{"formula": "Sc(NH3)3Cl3", "sg": "P-1", "xc": "r²SCAN+rVV10", "electron effective mass at 4° from the normal to the ac plane [m_0]": 4.5, "effective electron mass at 13° to the [101] direction [m_0]": 14, "effective electron mass at 15° to the [10−1] direction [m_0]": 22}
{"formula": "monoclinic Li3HoEr2Te6", "sg": "C2/m, monoclinic", "xc": "r²SCAN+rVV10", "me* along a [m_0]": 0.35, "effective mass of electrons along the crystallographic b axis [m_0]": 0.36, "conduction-band effective mass normal to the (001) plane [m_0]": 0.49}